Compound	Case	Theory	Remark	Result
pristine W(110)	reaction ZrCp(NMe2)3 → C11H22N3Zr* + H* (by C-H scission; ZrCp(NMe2)3 = (cyclopentadienyl)tris(dimethylamido)zirconium) at a full inhibitor layer of butanethiol (bound by BuSH → C4H9S* + ½ H2; 6.1 per nm²), less one molecule per cell,, 1.48 nm² supercell	r²SCAN+rVV10	not checked against measurements; from a constrained structure, not a true saddle; the reference layer relaxed to a lower form	transition-state energy (relative to the separated reactants) 4.28 eV; activation barrier (from the adsorbed state) 4.92 eV; shift of the transition-state energy by the inhibitor (inhibited less uninhibited surface, each at its best site) 7.80 eV
amorphous HfO2 with 6.7 OH per nm²	reaction O-H* + Hf(OtBu)4 → O-Hf(OtBu)3* + tBuOH (Hf(OtBu)4 = tetrakis(tert-butoxo)hafnium) at a full inhibitor layer of (dimethylamino)trimethylsilane (bound by SiMe3(NMe2) + H* → SiC3H9* + C2H7N; 2.5 per nm²), 1.19 nm² cell	optB88-vdW//r²SCAN+rVV10	not checked against measurements; a surface atom is drawn up, over an unknown barrier; an unconfirmed saddle; one patch of a glass that a learned potential made; the top may be a constrained point on the way into the layer	transition-state energy (relative to the separated reactants) 0.02 eV